We ran r²SCAN on monoclinic Ba4SbI5 in C2/m, No. 12 and found that its hole mass (harmonic mean over directions) is 0.790 m_e.

When Ni3Sn-type Ni3In is calculated with HISS, the density of states within about 0.4 eV of the Fermi level is 0.278 states/eV per atom, the spin polarisation near the Fermi level is -18.52 % and the largest spin moment on one atom is 0.806 μB.

We ran HSEsol on a Hf atom occupying a Ti lattice site (3-fold site) in α-Ti3C2Si (1 in 24) and found that its density of states within about 0.4 eV of the Fermi level is 0.253 states/eV per atom.

We ran HISS on the (110) surface of MgCdSSe in P4/mmm (16.3 Å film) (remark: doubtful: this k-mesh is coarse for a metal) and found that its ionization potential is 5.61 eV.

We ran GGA-PBEsol on the (110) surface of Hf4MoPd in P4/mmm (11.7 Å film) and found that its surface energy is 1.97 J/m2.

When the (11-20) face of rhombohedral BaSrCuGe in R3m, No. 160 (8.6 Å film) is calculated with r²SCAN+rVV10, the surface energy is 0.69 J/m2.

We ran HSE06 on a Ga atom occupying a Sn lattice site in trigonal SrSn2 in P-3m1, No. 164 (1 in 18) and found that its computed gap between filled and empty levels is 0.000 eV.

We ran GGA-PBEsol on hexagonal Ti5Ge3N in P6_3/mcm, No. 193 and found that its density of states within about 0.4 eV of the Fermi level is 0.579 states/eV per atom.